First-principles data

Q: What does HSE06+D3(BJ) give for Sb2Se3S (Cm)?
A: The bulk modulus is 33 GPa.

Task: estimate the MACE-MPA-0 (machine-learned potential) result for ordered V2Si0.25Ge0.75 (P422, no. 89).
Answer: bulk modulus 145 GPa

Task: estimate the MACE-MPA-0 (machine-learned potential) result for Ca2TlInBr5Cl (P1, no. 1).
Answer: bulk modulus 18 GPa

Task: estimate the MACE-MPA-0 (machine-learned potential) result for Mg5ZnS3Se3 (R3).
Answer: bulk modulus 50 GPa

Task: estimate the MACE-MPA-0 (machine-learned potential) result for Ti3MnAu8 (Immm, no. 71).
Answer: bulk modulus 165 GPa

Q: What does PET-MAD-S 1.6 (machine-learned potential) give for Sc2PbSnO6 (R-3, no. 148)?
A: The bulk modulus is 134 GPa.

Task: estimate the PBEsol result for La2RhC (Immm).
Answer: bulk modulus 49 GPa

Q: What does PBEsol give for Cu2ZnSiS2Se2 (Fmm2, no. 42)?
A: The bulk modulus is 82 GPa.

Task: estimate the MACE-MPA-0 (machine-learned potential) result for ZrCdCu (P-6m2).
Answer: bulk modulus 96 GPa

Task: estimate the PET-OMat-S (machine-learned potential) result for MgPt2Al (I4/mmm, no. 139).
Answer: bulk modulus 157 GPa

Q: What does PBEsol give for Ag4Al (Cmmm, no. 65)?
A: The bulk modulus is 96 GPa.

Q: What does PET-OMAD-S (machine-learned potential) give for Ag2CuAuGa8 (I4/mmm, no. 139)?
A: The bulk modulus is 77 GPa.

Q: What does r2SCAN+D3(BJ) give for AuSeO3 (P-1)?
A: The bulk modulus is 26 GPa.

Q: What does PET-OMAD-S (machine-learned potential) give for CuSbN2 (I-42d)?
A: The bulk modulus is 135 GPa.

Q: What does r²SCAN give for Ni2AuSn (Fm-3m, no. 225)?
A: The bulk modulus is 167 GPa.

Q: What does PBEsol give for MgZrF6 (Fm-3m, no. 225)?
A: The bulk modulus is 80 GPa.

Task: estimate the PET-OMAD-S (machine-learned potential) result for HfPtPdZn (I-4m2, no. 119).
Answer: bulk modulus 174 GPa

Q: What does MACE-MPA-0 (machine-learned potential) give for Cu2In2SnSb (P-4m2, no. 115)?
A: The bulk modulus is 55 GPa.

Q: What does MACE-MPA-0+D3(BJ) (machine-learned potential) give for CsCoO2 (P4/nmm) (remark: not the ground state)?
A: The bulk modulus is 54 GPa.

Q: What does SevenNet-0 (machine-learned potential) give for VIr7 (Fm-3m, no. 225)?
A: The bulk modulus is 308 GPa.

Task: estimate the PBEsol result for B2CSe (I-42d, no. 122).
Answer: bulk modulus 200 GPa

Task: estimate the HSE06 result for RbAlC2O6 (R-3, no. 148).
Answer: bulk modulus 64 GPa

Q: What does PET-OMAD-S (machine-learned potential) give for Ta3TiC2 (Pm) (remark: doubtful: the cell is unstable against strain in DFT)?
A: The bulk modulus is 208 GPa.

Task: estimate the PET-OMat-S (machine-learned potential) result for Ba4Se3SI4 (C2).
Answer: bulk modulus 19 GPa

Q: What does PBEsol give for GeAl2O4 (Ama2)?
A: The bulk modulus is 51 GPa.

Task: estimate the PET-OMAD-S (machine-learned potential) result for B5P4Sb (Imm2, no. 44).
Answer: bulk modulus 147 GPa

Q: What does PBEsol give for ordered Hf0.5Ti0.5Te2 (Imm2, no. 44)?
A: The bulk modulus is 38 GPa.

Q: What does MACE-MPA-0 (machine-learned potential) give for LaScNi2Al2 (P-3m1, no. 164)?
A: The bulk modulus is 67 GPa.

Q: What does MACE-MPA-0 (machine-learned potential) give for Pd2NiSn4 (R-3m, no. 166)?
A: The bulk modulus is 84 GPa.

Q: What does PET-MAD-S 1.6 (machine-learned potential) give for RhCuAl4 (R-3m, no. 166)?
A: The bulk modulus is 105 GPa.

Task: estimate the rVV10 result for CaAgSCl (R-3m, no. 166).
Answer: bulk modulus 36 GPa

Q: What does PET-MAD-S 1.6 (machine-learned potential) give for WRu3 (P4/mmm, no. 123)?
A: The bulk modulus is 269 GPa.